DFT results

[r2SCAN+SOC] Se3SnTe3Zr2 (P3m1) (remark: doubtful): density of electronic states g(E) within roughly 0.2 eV on either side of the Fermi level = 0.233 states/eV per atom
[HSE03] Ba3Ca (I4/mmm), at the lattice parameters of Ba3Sr: density of electronic states g(E) within roughly 0.2 eV on either side of the Fermi level = 1.513 states/eV per atom, mean Fermi speed = 2.017 10⁵ m/s
[r2SCAN+SOC] AuCu2Hf3 (P4/mmm): density of electronic states g(E) within roughly 0.2 eV on either side of the Fermi level = 1.039 states/eV per atom
[LDA (VWN)] Hf2ZrCN2 (I4mm): density of electronic states g(E) within roughly 0.2 eV on either side of the Fermi level = 0.248 states/eV per atom
[r2SCAN+SOC] BiCuOTe (P4/nmm), -1.5% uniaxial strain parallel to [100]: density of electronic states g(E) within roughly 0.2 eV on either side of the Fermi level = 0.101 states/eV per atom
[PBEsol+D3(BJ)] rock-salt CdO, biaxially strained by +2.4% in the (001) plane: density of electronic states g(E) within roughly 0.2 eV on either side of the Fermi level = 0.162 states/eV per atom, mean Fermi speed = 2.447 10⁵ m/s, energy relative to the unstrained structure = 9.523 meV/atom, mean biaxial stress (tension positive) = 4.786 GPa
[HSE06] Ir2TiZn (P4/mmm): density of electronic states g(E) within roughly 0.2 eV on either side of the Fermi level = 0.104 states/eV per atom
[SOGGA] Au2Cu3In (P-6m2), at the lattice parameters of Au2Ag3In (remark: doubtful: a control may not isolate what it is meant to, or may not be quite as described): density of electronic states g(E) within roughly 0.2 eV on either side of the Fermi level = 0.317 states/eV per atom
[LDA] δ′-Ti2N (I41/amd): density of electronic states g(E) within roughly 0.2 eV on either side of the Fermi level = 0.400 states/eV per atom
[optB88-vdW] GaIrLi2 (F-43m): density of electronic states g(E) within roughly 0.2 eV on either side of the Fermi level = 0.298 states/eV per atom, mean Fermi speed = 8.020 10⁵ m/s
[TM] Ga5Ti3 (Pmmm): density of electronic states g(E) within roughly 0.2 eV on either side of the Fermi level = 0.502 states/eV per atom
[r2SCAN] La4CuIn3 (Pmm2), +1% uniaxial strain along [010]: density of electronic states g(E) within roughly 0.2 eV on either side of the Fermi level = 0.818 states/eV per atom, energy relative to the unstrained structure = 0.308 meV/atom, applied uniaxial stress (σ > 0 for tension) = 0.395 GPa
[rVV10] I2Lu2Pb (R-3m), (0001) biaxial strain, ε_∥ = -2.25%, ε_⊥ = 0: density of electronic states g(E) within roughly 0.2 eV on either side of the Fermi level = 0.227 states/eV per atom, energy relative to the unstrained structure = 8.541 meV/atom, mean biaxial stress (tension positive) = -1.723 GPa
[optB88-vdW] Ag5Bi2Cs (P3m1): density of electronic states g(E) within roughly 0.2 eV on either side of the Fermi level = 0.342 states/eV per atom
[PBEsol] SnGe4 (R3m), -1.6% uniaxial strain along [0001]: density of electronic states g(E) within roughly 0.2 eV on either side of the Fermi level = 0.050 states/eV per atom, energy relative to the unstrained structure = 2.183 meV/atom, applied uniaxial stress (σ > 0 for tension) = -1.830 GPa
[PBEsol] B2RhRu2Sc (Cmmm): density of electronic states g(E) within roughly 0.2 eV on either side of the Fermi level = 0.567 states/eV per atom, G_H = 117.5 GPa, isotropic Young's modulus in the Voigt–Reuss–Hill (VRH) scheme = 304.2 GPa, polarization-averaged intraband plasma energy = 4.255 eV, directionally averaged resistivity–mean free path product = 11.74 10⁻¹⁶ Ω m², ν_H = 0.295
[HSE06] Pt6AlGe (I-42m): density of electronic states g(E) within roughly 0.2 eV on either side of the Fermi level = 0.400 states/eV per atom
[PBEsol] AgGa2Pt2Zn2 (R-3m): density of electronic states g(E) within roughly 0.2 eV on either side of the Fermi level = 0.273 states/eV per atom, G_H = 45.15 GPa, isotropic Young's modulus in the Voigt–Reuss–Hill (VRH) scheme = 122.3 GPa, elastic constant C11 = 231.0 GPa, elastic constant C12 = 141.6 GPa, elastic constant C13 = 82.13 GPa
[r2SCAN] ScGaAl (Pmma): density of electronic states g(E) within roughly 0.2 eV on either side of the Fermi level = 0.363 states/eV per atom
[WC] δ-Al3Pd2 (P-3m1): density of electronic states g(E) within roughly 0.2 eV on either side of the Fermi level = 0.236 states/eV per atom
[PBEsol] InMnSn (P4/nmm): density of electronic states g(E) within roughly 0.2 eV on either side of the Fermi level = 0.614 states/eV per atom, G_H = 38.53 GPa, isotropic Young's modulus in the Voigt–Reuss–Hill (VRH) scheme = 96.04 GPa, elastic constant C11 = 98.69 GPa, elastic constant C12 = 40.11 GPa, elastic constant C13 = 35.13 GPa
[r2SCAN] Al6CuTa (P4/mmm), at the lattice parameters of TiTaAl6: density of electronic states g(E) within roughly 0.2 eV on either side of the Fermi level = 0.482 states/eV per atom
[HSE06] CuP3Pb2 (Imm2): density of electronic states g(E) within roughly 0.2 eV on either side of the Fermi level = 0.077 states/eV per atom
[r2SCAN] Y2CuO2 (I4/mmm), on the lattice of Y2AuO2: density of electronic states g(E) within roughly 0.2 eV on either side of the Fermi level = 0.197 states/eV per atom